DFT results

orthorhombic Li$_2$PtS$_2$ in Immm was studied in r²SCAN, where its average Bader volume of Li equals 3.6 Å3, its average Bader volume of Pt equals 22.7 Å3 and its average Bader volume of S equals 26.9 Å3.